Computed values

At the DFT-PBE level, hexagonal SiSn(10-10) surface (space group P6₃mc) (H-capped slab of thickness 3.7 Å) shows an electron affinity (EA) of 3.5 eV.